First-principles data

Calculations on Pd3Au/Pt/Au(111) at −2% strain, 250 °C with RPBE harmonic vibrations yield a M-CO stretch of atop CO of 445 cm⁻¹ and a C-O stretch of atop CO of 2059 cm⁻¹.
Calculations on the Pt3In/Re/Pd(111) slab strained by +0.5% and held at 150 °C with RPBE harmonic vibrations yield a M-CO stretch of atop CO of 451 cm⁻¹ and a C-O stretch of atop CO of 2044 cm⁻¹.
Calculations on the Pt overlayer on Re/Ru(0001) (−1% applied strain, 170 °C) with RPBE harmonic vibrations yield a M-CO stretch of atop CO of 451 cm⁻¹ and a C-O stretch of atop CO of 2067 cm⁻¹.
With RPBE harmonic vibrations, we obtain for Pd3Zn/Rh(111) at −1% strain, 285 °C a M-CO stretch of atop CO of 413 cm⁻¹ and a C-O stretch of atop CO of 2052 cm⁻¹.